Li2MgIr in Fm-3m, #225 | r2SCAN | mean atomic volume 13.8 A^3/atom
900 °C-grown Ge with 10^20.57/cm³ Ga doping | HSE (25% exact exchange in Si, 33% in Ge) | acceptor binding energy 0.00983 eV
KCoO2 in R-3m, (11-26) surface, no spin | r2SCAN+rVV10 | surface formation energy 1.46 J m-2
Cu4TiS4 in P-43m, #215 | HSE06 | calculated lowest direct bandgap 2.60 eV
Li3MgTcO6 in C2, #5 | HSE06 | calculated lowest direct bandgap 2.36 eV
NaNb2O4 in Pmm2 | r2SCAN | theoretical density 5.00 g/cc | energy of cohesion 6.18 eV per atom | total DOS at the Fermi energy 0.28 per eV per atom
Os2TiSi in Fm-3m, #225 | r2SCAN | compression modulus 299 GPa
Zr3Ga5 in Cmcm | r2SCAN | net magnetic moment μ 0.00 Bohr magnetons per atom
Ta7Mo2Hg in P4/nmm, #129 | r2SCAN+rVV10 | theoretical density 15.65 g/cc | ΔE vs. competing phases 25 meV atom⁻¹ | energy of cohesion 7.14 eV per atom | total DOS at the Fermi energy 0.76 per eV per atom
NaLiBa2V2O8 in P-3m1, #164 | r2SCAN | ion-clamped dielectric constant (r²SCAN) 3.34
Si: silicon with 2 O and 1 Si added, structure 7d0e8b | PBEsol | energy difference ΔE with respect to the starting configuration -0.48 eV
Na3ScBr6 in P-31c, ion: Cr3+, site: Sc | NEVPT2 | Cr³⁺ ⁴T2 band energy 1.78 eV | energy of the ⁴T1(F) ligand-field band of trivalent chromium 2.71 eV